Calculated properties

MnPd$_{4}$Au$_{3}$ (space group I4/mmm) by r2SCAN + SOC => orbital moment of Mn for c-axis magnetisation 0.012 μ_B, manganese orbital moment m$_{orb}$ for S ∥ a 0.016 μ_B, palladium orbital moment m$_{orb}$ for S ∥ a 0.005 μ_B
CoNi$_{4}$Ir$_{2}$ (space group C2/m) by r2SCAN + SOC => μ$_{orb}$ of Co (spins ∥ [302]) 0.083 μ_B, μ$_{orb}$ of Ir (spins ∥ [302]) 0.089 μ_B, μ$_{orb}$ of Co (spins ∥ [1 0 −4]) 0.100 μ_B, μ$_{orb}$ of Ir (spins ∥ [1 0 −4]) 0.107 μ_B
Fe$_{2}$Ni$_{6}$Ge (space group C2/m) by r2SCAN + SOC => μ$_{orb}$ of Fe (spins ∥ b) 0.054 μ_B, μ$_{orb}$ of Fe (spins ∥ [0.91 0 1]) 0.053 μ_B
Mg$_{3}$FeRh$_{4}$ (space group Pmmm) by r2SCAN + SOC => orbital moment of Fe for c-axis magnetisation 0.057 μ_B, μ$_{orb}$ of Fe (spins ∥ b) 0.056 μ_B
Mn$_{2}$VCl$_{6}$ (space group C2/m) by r2SCAN + SOC => μ$_{orb}$ of Mn (spins ∥ b) 0.005 μ_B, μ$_{orb}$ of Mn (spins ∥ [−0.64 0 1]) 0.005 μ_B, μ$_{orb}$ of V (spins ∥ [−0.64 0 1]) -0.023 μ_B
Y$_{2}$CoZn (space group P2$_{1}$/m) by r2SCAN + SOC => μ$_{orb}$ of Co (spins ∥ [−0.03 0 1]) 0.081 μ_B, μ$_{orb}$ of Zn (spins ∥ [−0.03 0 1]) -0.002 μ_B, μ$_{orb}$ of Co (spins ∥ [1 0 0.27]) 0.081 μ_B, μ$_{orb}$ of Zn (spins ∥ [1 0 0.27]) -0.002 μ_B
LiNiPt$_{2}$ (space group Cmmm) by r2SCAN + SOC => orbital moment of Ni for c-axis magnetisation 0.011 μ_B, nickel orbital moment m$_{orb}$ for S ∥ a 0.030 μ_B
MnPO$_{4}$ (space group C2/c) by r2SCAN + SOC => μ$_{orb}$ of Mn (spins ∥ [1 0 −0.81]) -0.023 μ_B, μ$_{orb}$ of Mn (spins ∥ [1 0 0.81]) -0.005 μ_B
NaTiVF6 (space group C2/c) by r2SCAN + SOC => μ$_{orb}$ of Ti (spins ∥ [−0.73 0 1]) -0.011 μ_B, μ$_{orb}$ of V (spins ∥ [−0.73 0 1]) -0.027 μ_B, μ$_{orb}$ of Ti (spins ∥ [1 0 0.24]) -0.012 μ_B, μ$_{orb}$ of V (spins ∥ [1 0 0.24]) -0.025 μ_B
Y3Fe6Co2Ni (space group R-3m) by r2SCAN + SOC => orbital moment of Fe for c-axis magnetisation 0.050 μ_B, iron orbital moment m$_{orb}$ for S ∥ a 0.050 μ_B
Fe8Co2Si (space group C2/m) by r2SCAN + SOC => μ$_{orb}$ of Si (spins ∥ b) -0.003 μ_B, μ$_{orb}$ of Co (spins ∥ [−0.29 0 1]) 0.072 μ_B, μ$_{orb}$ of Si (spins ∥ [−0.29 0 1]) -0.002 μ_B
Zr3MnRh2 (space group Cmmm) by r2SCAN + SOC => orbital moment of Mn for c-axis magnetisation 0.002 μ_B, μ$_{orb}$ of Mn (spins ∥ b) 0.004 μ_B
Ni$_{8}$Pt$_{2}$Ge (space group C2/m) by r2SCAN + SOC => μ$_{orb}$ of Pt (spins ∥ [101]) 0.073 μ_B, μ$_{orb}$ of Pt (spins ∥ [−0.08 0 1]) 0.084 μ_B
CaCu5-type YNi$_{5}$ by r2SCAN + SOC => yttrium orbital moment m$_{orb}$ for S ∥ a -0.004 μ_B
Co$_{2}$Ir$_{3}$Pt$_{2}$ (space group Cmmm) by r2SCAN + SOC => μ$_{orb}$ of Co (spins ∥ b) 0.086 μ_B, μ$_{orb}$ of Pt (spins ∥ b) 0.059 μ_B, cobalt orbital moment m$_{orb}$ for S ∥ a 0.069 μ_B
CsMnScSe$_{3}$ (space group Cmcm) by r2SCAN + SOC => μ$_{orb}$ of Mn (spins ∥ [0.04 1 0]) 0.021 μ_B, μ$_{orb}$ of Mn (spins ∥ [1 0 0]) 0.019 μ_B